* Ti solute atom in the Σ9 (221)/[1$\bar{1}$0] symmetric tilt GB of face-centred cubic Rh, substitutional at a Rh site 1.7 Å from the GB plane, one solute per 0.87 nm²: r2SCAN (remark: this method missed its lab check) segregation energy from a substitutional site in bulk Rh (negative if bound) 0.16 eV